Calculated properties

According to r2SCAN-D4//PBE0-D3(BJ), the gas-phase reaction SnCl → Sn + Cl (remark: spin-orbit coupling is treated only roughly) has a bond dissociation enthalpy (BDE) at 298 K of 372.2 kJ mol⁻¹. At the r2SCAN-D4//PBE0-D3(BJ) level, the gas-phase reaction Hf(OMe)3(OSiMe3) → Hf(OMe)3 + OSiMe3 (remark: not checked against measurements) shows a bond dissociation enthalpy (BDE) at 298 K of 541.9 kJ mol⁻¹. At the ωB97M(2)//PBE0-D3(BJ) level, the gas-phase reaction Ga(iPr)Cl2 → GaCl2 + iPr (remark: not checked against measurements) shows a bond dissociation enthalpy (BDE) at 298 K of 289.3 kJ mol⁻¹. According to r2SCAN-D4//PBE0-D3(BJ), the gas-phase reaction Ge(CF3)4 → Ge(CF3)3 + CF3 has a bond dissociation enthalpy (BDE) at 298 K of 278.7 kJ mol⁻¹.